Simulation summary

Within PBEsol, Na substituting for Rb (site 1 of 3) in Rb3KAu2Sb2 in Pm (1 in 12) is found to have an energy of substitution of 0.31 eV.

The (110) surface of ScCuSSe in C2/m (10.7 Å film) was studied in TASK, where its electron affinity χ equals 3.58 eV.

Ba substituting for K in KCuC2 in P42/mmc (1 in 8) was studied in r²SCAN, where its lattice parameter a equals 4.875 Å, its c-axis lattice parameter equals 7.558 Å, its mean distance between the dopant and its 8 nearest neighbours equals 3.058 Å and its volume change per atom equals -0.370 %.

Mg_Al in In3GaAl2N6 (indium gallium aluminum nitride) in C2, no. 5 (1/8 substitution) was studied in r²SCAN, where its energy of substitution equals 3.09 eV.